formula & method & adsorption energy of Cl by RPBE [eV] & adsorption energy of OH by RPBE [eV] & adsorption energy of Cl less that of OH by RPBE [eV] \\
\hline
L21 AlMnCu$_{2}$(100) & RPBE & -1.38 & -0.95 & -0.43 \\